Calculated properties

| formula | space group | case | functional | remark | result |
|---|---|---|---|---|---|
| Ta(NMe2)5 adsorbed on aminated monoclinic HfO2(001), with 3.8 bridging NH2 and 3.8 bridging OH per nm² | - | coverage 0.95 per nm², intact | ωB97M-V//r²SCAN+rVV10 | not checked against measurements; the surface is metastable, as it has a lower form | binding energy to the surface (negative if bound) -1.28 eV |
| zinc-blende GaAs | F-43m | Se on As's site next to interstitial H, net spin 0 μB at charge +2 and 1 μB at charge +1, in a metastable form at charge +1 | DD-r²SCAN | one charge is never the lowest (negative U); the pair isn't bound at some charges; such values missed their lab check | 0 K emission peak width (FWHM) for capture of a VBM hole by the +1 charge state 0.20 eV |
| ordered In0.125Al0.875N | #8 | Pt replacing In, an ordered alloy | DFT-r2SCAN | this charge state isn't settled | platinum Bader net charge at a total defect charge of +1 0.81 e |
| H3PO4-mediated Si–O bond scission in aqueous Si(OH)3-OSn(OH)3 (a molecular model of tin silicate) | - | 3 further explicit waters, etchant at 1 mol/L, associative path | ωB97M-V/C-PCM//B3LYP-D4 | this method missed its lab check; includes the metal's uptake of water; the metal may hold too few waters; forms with a further bridge, which can be much lower, were left out | complexation free energy at 25 °C (reactant complex minus separated reactants) -51.6 kJ mol⁻¹; Gibbs energy change from the separated reactants to the first intermediate (adduct) at 25 °C -27.9 kJ mol⁻¹; ΔG(INT3, adduct) vs. separated reactants at 25 °C -3.6 kJ mol⁻¹ |
| clean (10-10) facet of GaN | - | etch step F2(g) → 2 F (each on 1 Ga) (F2 breaking its F-F bond), 0.99 nm² cell | RPBE//r²SCAN+rVV10 | not checked against measurements | ΔE_rxn from isolated reactants to product -4.85 eV |
| Si | - | complex of a substitutional Ga impurity and a Cr interstitial defect, charge +1, spin 2, about Cs symmetry, nucleus: Si with 4 Si at 2.33 to 2.36 Å, 4.85 Å from the atom with the most spin, mean of 2 alike | r²SCAN on HSE06 geometries | - | site spin magnetisation (Voronoi-cell integration) 0.011 electrons |
| short-circuited Pt/o-Hf0.5Zr0.5O2/Pt heterostructure (polar Pca2_1 phase, all layers (111)-oriented) | - | 6 cation planes thick, ordered alloy, fcc Pt strained to fit the film, abrupt single-domain model, polarization counted from cubic fluorite, with 1/2 O removed and 1/2 N added for each outermost cation at its top interface, polarized toward the top interface | LDA on r²SCAN+rVV10 geometries | not checked against measurements; an electrode reconstructed; an electrode reconstructed in the reference capacitor | electron barrier shift ΔΦe at the upper interface (nonstoichiometric minus stoichiometric) -0.19 eV |
| reaction Ni(CH2CHCH2)(Cp)* → Ni(CH2CHCH2)* + (Cp)* on Al/Ni-terminated NiAl(110) precovered with 12.8 Al per nm² | - | 0.94 nm² cell | harmonic transition-state theory on rev-vdW-DF2 | this method missed its lab check on clean surfaces' barriers; the surface itself rearranges; the barrier may be far too high, as the path may not begin at the reactant's lowest pose; the saddle has no imaginary mode on a rigid slab; DFT didn't follow the whole path | log10 of the rate constant of the forward reaction in s⁻¹ at 200 °C 0.3; log10 of the rate constant of the forward reaction in s⁻¹ at 300 °C 2.4; log10 of the rate constant of the forward reaction in s⁻¹ at 400 °C 3.8; log₁₀(k_−1/s⁻¹), reverse step, per site with θ = 1 for each reacting adsorbate, T = 300 °C -8.0 |
| a-In–Ga–Zn–O with cation ratio In:Ga:Zn = 1:4:1 | - | Zn atom (bonded to 4 O; 3.46 Å from the defect) at an O vacancy (charge 0; the missing O was bonded to 3 Ga; nearest metals Ga at 1.5 Å, Ga at 1.6 Å, Ga at 2.6 Å, Ga at 3.5 Å and Zn at 3.5 Å) | DFT-r2SCAN | such values missed their lab check; a learned potential made the glass | nuclear quadrupole coupling constant C_Q of ⁶⁷Zn 38.0 MHz; electric-field-gradient (EFG) asymmetry η 0.38 |
| (Y + Mo)-doped rutile TiO2 (16-f.u. cell, Ti sites substituted with 2 Y and 1 Mo) | - | lowest arrangement found, stress-free, space group P1, the ideal rutile cell's axes a ≤ b | DFT-PBEsol | the same calculation in r2SCAN+rVV10 missed its lab check; the rutile cell is partly reconstructed; the rutile cell can't hold a distortion that may lower it; the cell is polar, so this may be a frozen ferroelectric's response; undoped rutile TiO2 comes out much too soft | soft phonon frequency for polarization along a 71 cm^-1; b-axis soft-mode frequency 79 cm^-1; c-axis soft-mode frequency 58 cm^-1; a-axis soft-mode contribution normalized to the a-axis ionic dielectric constant 0.14; proportion of the ionic dielectric response along b arising from the soft phonon 0.12; fraction of the c-axis ionic permittivity due to the soft mode 0.22 |
| H2 on the unpassivated, Ti-terminated (111) surface of TiN | - | coverage 1.08 per nm², intact | r²SCAN+rVV10 | the slab's magnetism is unchecked; the slab's magnetism is probably much exaggerated; at best metastable, as a reacted form is lower in r2SCAN+rVV10 | net atoms-in-molecules (Bader) charge on the adsorbate -0.31 e; ΔWF on adsorption -0.15 eV; unsigned net spin moment of the adsorbate by Hirshfeld population analysis 0.06 μ_B |
| Ni3Si | #221 | K replacing Ni, rich limits set by the pure elements or spontaneous vacancies, ignoring other compounds | DFT-r2SCAN | not checked against measurements | solution energy of K under Ni-rich conditions, relative to bulk K 7.10 eV; solution energy of K under Si-rich conditions, relative to bulk K 6.52 eV |
| dissociation of adsorbed Ti(CH3)Cl3 into Ti(CH3)Cl2* and Cl* on Al-terminated Al3Ti(110) bearing 7.1 CH3 per nm² | - | 1.4 nm² cell | RPBE//rev-vdW-DF2 | the layer has a lower arrangement that the search missed; the surface itself rearranges; the layer rearranges into a higher form than its reference, and a lower one may exist; the search may have missed a lower arrangement of the layer; the layer is metastable; a lower path may have been missed; only an estimate, as no saddle converged | energy of the activated complex relative to the reactant in the gas phase 3.33 eV |
| aqueous conversion of [Zn(C10H13N2O8)]⁻ (octahedral, singlet, ligand bound by 2 amine N and 4 carboxyl O, protonated at carboxyl O) to [Zn(C10H13N2O8)(H2O)]⁻ (octahedral, singlet, ligand bound by 2 amine N and 3 carboxyl O, protonated at carboxyl O) | - | balanced by liquid water; ligand, in any protonation state: ethylenediaminetetraacetate | ωB97M-V/SMD//B3LYP-D4 with 12 explicit outer waters and a learned potential's vibrations | not checked against measurements; unsure by about 10 kJ/mol | standard-state Gibbs free energy change (25 °C) 25.0 kJ mol⁻¹ |
| W | #229 | Re randomly substituted for W, 25.0 per 100 lattice sites | DFT-PBEsol | - | N(EF) 0.69 states/(eV atom) |
| the reaction HfCp(NH)Cl2* → HfCpCl2* + NH* on Hf/N-terminated HfN(100) | - | - | rev-vdW-DF2 | this method missed its lab check | Ea from the adsorbed reactant 1.56 eV |